Calculated properties

In3GaP2As2 (No. 25) by PET-OMAD-S (machine-learned potential) => softest optical mode frequency at q = 0 (negative if unstable) 51.38 cm-1
TiSiO4 (Cmmm), +2% biaxial strain in the (001) plane by MACE-MPA-0+D3(BJ) (machine-learned potential) => softest optical mode frequency at q = 0 (negative if unstable) 175.9 cm-1
Mg2MnSe3 (C2/m), +1% biaxial strain in the (100) plane by PET-OMat-S (machine-learned potential) => strain energy per atom 1.610 meV atom⁻¹, ⟨σ_∥⟩ (tension positive) 1.247 GPa
SnPb3TeSe3 (Cm) by DFT (PBEsol) => softest optical mode frequency at q = 0 (negative if unstable) 22.73 cm-1